First-principles data

ωB97M-V/SMD//B3LYP-D4 predicts that Si–O bond cleavage in Si(OH)2F-OSi(OH)3 (a cluster model of SiO2) by NH3 in aqueous solution (3 further explicit waters, etchant at 1 mol/L, associative path) (remark: this method missed its lab check; the change with temperature is unreliable) has a ΔG‡(80 °C, largest rise from reactants or any earlier minimum) of 99.4 kJ/mol and a log10 of the per-bond transition state theory rate in s⁻¹ at 80 °C in 1 M etchant of -1.8. ωB97M-V/SMD//B3LYP-D4 gives HF-assisted hydrolysis of the Ge–Ge bond in the germanium cluster model Ge(GeH3)(OH)2-GeH3 in aqueous solution (3 further explicit waters, etchant at 1 mol/L, direct path with no adduct) (remark: this method missed its lab check; the change with temperature is unreliable; ωB97M-V's barriers for Ge and SiGe are far above those from measured etch rates) a ΔG‡(80 °C, largest rise from reactants or any earlier minimum) of 160.1 kJ/mol and a log10 of the per-bond transition state theory rate in s⁻¹ at 80 °C in 1 M etchant of -10.8. ωB97M-V/SMD//B3LYP-D4 gives the aqueous cleavage of the Si-N bond of Si(OH)2-NH in the ring Si(OH)2NH(SiH2NH)2 (a cluster model of silicon nitride) by water (3 further explicit waters, in pure water, direct path with no adduct) (remark: this method missed its lab check; the change with temperature is unreliable; ωB97M-V's Si-N barriers are far below those from measured etch rates) a ΔG‡(80 °C, largest rise from reactants or any earlier minimum) of 102.9 kJ/mol, a base-10 logarithm of the per-bond Eyring rate (s⁻¹) in neat water at 80 °C of -2.3, a ΔG‡(160 °C, largest rise from reactants or any earlier minimum) of 116.6 kJ/mol and a base-10 logarithm of the per-bond Eyring rate (s⁻¹) in neat water at 160 °C of -1.1. ωB97M-V/SMD//B3LYP-D4 predicts that the aqueous cleavage of the Si-O bond of Si(CH2NH2)(OH)2-OSiH3 (a cluster model of a low-k film or a silane's monolayer) by acid hydrolysis with H3O⁺ (3 further explicit waters, etchant at 1 mol/L, associative path) (remark: this method missed its lab check; the change with temperature is unreliable) has a ΔG‡(80 °C, largest rise from reactants or any earlier minimum) of 71.6 kJ/mol, a log10 of the per-bond transition state theory rate in s⁻¹ at 80 °C in 1 M etchant of 2.3, a ΔG‡(160 °C, largest rise from reactants or any earlier minimum) of 74.5 kJ/mol and a log10 of the per-bond transition state theory rate in s⁻¹ at 160 °C in 1 M etchant of 4.0. ωB97M-V/SMD//B3LYP-D4 gives the aqueous cleavage of the Si-O bond of Si(OH)3-OH by HF with acetic acid (3 further explicit waters, etchant at 1 mol/L, its parts already together, associative path) (remark: this method missed its lab check; the change with temperature is unreliable) a ΔG‡(80 °C, largest rise from reactants or any earlier minimum) of 59.8 kJ/mol and a per-bond log10 TST rate (rate in s⁻¹) for 1 M preassociated etchant at T = 80 °C of 4.0. ωB97M-V/SMD//B3LYP-D4 gives In(OH)2(H2O)–PH2 + H2O (aqueous In–P cleavage, InP cluster model) (2 further explicit waters, in pure water, hydrolysis) (remark: this method missed its lab check; the change with temperature is unreliable; the metal has fewer neighbors than in many solids, so may react far more easily than its film; the metal may hold too few waters; ωB97M-V's barriers on metals are below measured ones) a ΔG‡(80 °C, largest rise from reactants or any earlier minimum) of 105.8 kJ/mol, a base-10 logarithm of the per-bond Eyring rate (s⁻¹) in neat water at 80 °C of -2.8, a ΔG‡(160 °C, largest rise from reactants or any earlier minimum) of 121.7 kJ/mol and a base-10 logarithm of the per-bond Eyring rate (s⁻¹) in neat water at 160 °C of -1.7. ωB97M-V/SMD//B3LYP-D4 gives Ge–H cleavage of GeH(GeH3)2-H by OH⁻ (germanium cluster model, aqueous) (4 further explicit waters, etchant at 1 mol/L, direct path with no adduct) (remark: this method missed its lab check; the change with temperature is unreliable; ωB97M-V's barriers for Ge and SiGe are far above those from measured etch rates) a ΔG‡(80 °C, largest rise from reactants or any earlier minimum) of 129.5 kJ/mol and a log10 of the per-bond transition state theory rate in s⁻¹ at 80 °C in 1 M etchant of -6.3. ωB97M-V/SMD//B3LYP-D4 predicts that the aqueous cleavage of the B-O bond of BF2-OSi(OH)3 (a cluster model of borosilicate glass) by HF2⁻ (3 further explicit waters, etchant at 1 mol/L, associative path) (remark: this method missed its lab check; the change with temperature is unreliable; rough, as its top isn't a saddle; a lower path may exist) has a ΔG‡(80 °C, largest rise from reactants or any earlier minimum) of 110.9 kJ/mol and a log10 of the per-bond transition state theory rate in s⁻¹ at 80 °C in 1 M etchant of -3.5. ωB97M-V/SMD//B3LYP-D4 predicts that H3O⁺-mediated Si–O bond hydrolysis in SiF3–OSi(OH)2F (SiO2 cluster model) in aqueous solution (3 further explicit waters, etchant at 1 mol/L, associative path) (remark: this method missed its lab check; the change with temperature is unreliable; probably too high, as the hydronium must stay beside the bond) has a ΔG‡(80 °C, largest rise from reactants or any earlier minimum) of 79.5 kJ/mol, a log10 of the per-bond transition state theory rate in s⁻¹ at 80 °C in 1 M etchant of 1.1, a ΔG‡(160 °C, largest rise from reactants or any earlier minimum) of 97.3 kJ/mol and a log10 of the per-bond transition state theory rate in s⁻¹ at 160 °C in 1 M etchant of 1.2. ωB97M-V/SMD//B3LYP-D4 gives Si–O bond cleavage in SiF3-OSi(OH)3 (a cluster model of SiO2) by HCl in aqueous solution (3 further explicit waters, etchant at 1 mol/L, its parts already together, associative path) (remark: this method missed its lab check; the change with temperature is unreliable) a ΔG‡(80 °C, largest rise from reactants or any earlier minimum) of 81.9 kJ/mol and a per-bond log10 TST rate (rate in s⁻¹) for 1 M preassociated etchant at T = 80 °C of 0.7. ωB97M-V/SMD//B3LYP-D4 predicts that the aqueous cleavage of the Si-N bond of Si(OH)3-NHSi(CH3)3 (a cluster model of SiCN) by HF (3 further explicit waters, etchant at 1 mol/L, associative path) (remark: this method missed its lab check; the change with temperature is unreliable; ωB97M-V's Si-N barriers are far below those from measured etch rates) has a ΔG‡(80 °C, largest rise from reactants or any earlier minimum) of 34.0 kJ/mol and a log10 of the per-bond transition state theory rate in s⁻¹ at 80 °C in 1 M etchant of 7.8. ωB97M-V/SMD//B3LYP-D4 gives the aqueous cleavage of the Hf-O bond of Hf(OH)3-OY(OH)2(H2O) (a cluster model of doped or mixed HfO2) by F⁻ (3 further explicit waters, etchant at 1 mol/L, a path on which the metal first binds the new group) (remark: this method missed its lab check; the change with temperature is unreliable; the metal has fewer neighbors than in many solids, so may react far more easily than its film; the metal may hold too few waters; ωB97M-V's barriers on metals are below measured ones; forms with a further bridge, which can be much lower, were left out) a ΔG‡(80 °C, largest rise from reactants or any earlier minimum) of 58.8 kJ/mol and a log10 of the per-bond transition state theory rate in s⁻¹ at 80 °C in 1 M etchant of 4.2. ωB97M-V/SMD//B3LYP-D4 predicts that the Ga–N bond-breaking reaction in the etching of GaN by aqueous HF2⁻ with NH4⁺, modeled by the Ga(OH)2(H2O)-NHGa(OH)2(H2O) cluster (3 further explicit waters, etchant at 1 mol/L, its parts already together, a path on which the metal first binds the new group) (remark: this method missed its lab check; the change with temperature is unreliable; the metal has fewer neighbors than in many solids, so may react far more easily than its film; the metal may hold too few waters; ωB97M-V's barriers on metals are below measured ones; forms with a further bridge, which can be much lower, were left out) has an activation free energy at 80 °C (largest rise from the reactants or any earlier minimum, on or off the pathway) of 68.3 kJ/mol and a per-bond log10 TST rate (rate in s⁻¹) for 1 M preassociated etchant at T = 80 °C of 2.8. ωB97M-V/SMD//B3LYP-D4 gives the aqueous-phase reaction in which peroxyacetic acid oxidizes the Ge-Ge bond of the germanium model cluster GeH(GeH3)F-GeH3 (3 further explicit waters, etchant at 1 mol/L, multistep oxidation) (remark: this method missed its lab check; the change with temperature is unreliable; ωB97M-V's barriers for Ge and SiGe are far above those from measured etch rates) a ΔG‡(80 °C, largest rise from reactants or any earlier minimum) of 134.2 kJ/mol and a log10 of the per-bond transition state theory rate in s⁻¹ at 80 °C in 1 M etchant of -7.0. ωB97M-V/SMD//B3LYP-D4 predicts that the aqueous oxidation of the Si-Si bond of Si(OH)-Si across the dimer of a nine-atom cage cut from Si(100) and capped with H (a cluster model of silicon) by HO2⁻ (3 further explicit waters, etchant at 1 mol/L, multistep oxidation) (remark: this method missed its lab check; the change with temperature is unreliable) has a ΔG‡(80 °C, largest rise from reactants or any earlier minimum) of 35.3 kJ/mol and a log10 of the per-bond transition state theory rate in s⁻¹ at 80 °C in 1 M etchant of 7.6. ωB97M-V/SMD//B3LYP-D4 gives the aqueous cleavage of the Si-C bond of Si(OH)3-CH2SiH3 (a cluster model of SiC or SiCO) by water (helped by ethylenediamine) (3 further explicit waters, etchant at 1 mol/L, associative path) (remark: this method missed its lab check; the change with temperature is unreliable) a ΔG‡(80 °C, largest rise from reactants or any earlier minimum) of 128.9 kJ/mol and a log10 of the per-bond transition state theory rate in s⁻¹ at 80 °C in 1 M etchant of -6.2.